DFT results

Formula; Space group; System; Method; Remark; Result
Na6AsPS8; Pm, no. 6; -; AM05; -; volume 27.2 Å3/atom
GaAlNP(11-20); P3m1, no. 156; slab thickness = 7.0 Å; PBEsol+D3(BJ); -; IP 5.36 eV
titanium copper gallium nitride (Ti4CuGaN2); P-6m2, no. 187; cobalt-on-copper substitution (Co_Cu), 1 out of 4; DFT-PBEsol; -; substitution energy 0.03 eV
L21 MnCo2Al; -; zinc-on-manganese substitution (Zn_Mn), 1 out of 8; DFT-r2SCAN; -; "unit cell dimension a 5.680 Å; avg. dopant–NN distance (8 neighbors) 2.441 Å; relative change in mean atomic volume 0.992 %"
Ta2Nb2Mn; I4/mmm; -; TM; -; calculated bandgap 0.00 eV
MnBiO4; -; (110) film, about 8 Å thick (on the ordered crystal's own axes), with S for the outermost O; DFT-PBEsol; -; "nearest-neighbor distance averaged over all atoms 1.895 Å; vertical distance between the top and bottom atoms 7.795 Å; nearest-neighbor distance between a substituted site and the rest of the film 2.064 Å"
Ba2SrSeO6; Fm-3m, no. 225; bromine-on-oxygen substitution (Br_O), 1 out of 24; TM; doubtful: it includes the strain energy of another functional's geometry; substitution energy 4.03 eV
K8Na3Tl13 intermetallic; R-3m, no. 166; neutral sodium-on-thallium antisite (Na_Tl) (next to 5 K, 1 Na and 6 Tl), supercell of 24 atoms; DFT-r2SCAN; -; electronic density of states near the Fermi level (within about 0.4 eV) 0.389 states/eV per atom
TiNi2Al intermetallic; Fm-3m, no. 225; -; DFT-r2SCAN; -; "electronic density of states near the Fermi level (within about 0.2 eV) 0.815 states/eV per atom; average vF 3.240 10⁵ m/s"
barium thallium antimonide (BaTlSb); P63mc, no. 186; (11-20) face, slab thickness = 9.7 Å; vdW-DF3-opt2; -; IP 3.71 eV
Y5Ir4Ni intermetallic; P4/mmm, no. 123; (110) face, slab thickness = 7.1 Å; HISS; -; calculated bandgap 0.00 eV
RbSn2Cl5; I4/mcm; Ga substituting for Sn, 25% Ga; DFT (LDA); -; "calculated widest gap in the density of states around EF 1.777 eV; calculated HOMO-LUMO energy gap ΔEHL 0.425 eV"